Computed values

Compound; Symmetry; Method; Remark; Formation energy [eV per atom]
Mn2AsP2; P63/mmc, no. 194; LDA; doubtful: it includes the strain energy of another functional's geometry; -0.2
W9Zr; P-6m2, no. 187; PBEsol; -; 0.5
In2Ga3AlSb6; P3m1, no. 156; PBE; -; -0.1
AgLiCuS2; I-4m2; RPBE; doubtful: it includes the strain energy of another functional's geometry; -0.2